Computed values

elpasolite Rb2NaYF6(110) surface, terminated by half a plane of F over Rb2NaYF2
functional: r²SCAN
surface energy: 0.40 J/m²

LiCaUF8(101) surface [#82], terminated by Li over F, from the bulk band edges
functional: HSE06
electron affinity: 3.92 eV

wurtzite gallium nitride [#186], Pd(i) diffusion, neutral
functional: r²SCAN
migration barrier (within the (0 0 1) plane): 0.64 eV
upper bound on the migration barrier (in all three dimensions): 1.46 eV

Tl2SiS3 [P-1], interstitial Si, in the growth that favours it most
functional: r2SCAN+rVV10 with HSE06 band edges
remark: further charges may be stable
formation energy with Fermi level at valence band top (charge +4): -1.05 eV
formation energy with Fermi level at valence band top (charge +3): -0.69 eV
formation energy with Fermi level at valence band top (charge +2): -0.10 eV
formation energy with Fermi level at valence band top (charge +1): 1.03 eV
formation energy with Fermi level at valence band top (charge 0): 2.80 eV

σ-Ta2Al, neutral vacancy on the Al sublattice, site 2a at 0 0 0, Al-rich
functional: r²SCAN
formation energy: 3.54 eV

TlCuThSe3 [#63], Tl-on-Cu antisite defect
functional: r2SCAN+rVV10 with HSE06 band edges
remark: further charges may be stable
unpaired electrons (charge +2): 0.00
unpaired electrons (charge 0): 0.00
unpaired electrons (charge -3): 1

NiUSe3 [Pnma], (101) surface, ending in 2 Se over U
functional: r²SCAN
outer atoms move out from slab middle (Se): 0.03 Å

BaSi2O2N2 [#60]
functional: r²SCAN
energy above hull: 0.0 meV/atom
cohesive energy: 6.09 eV/atom
density: 4.53 g/cm³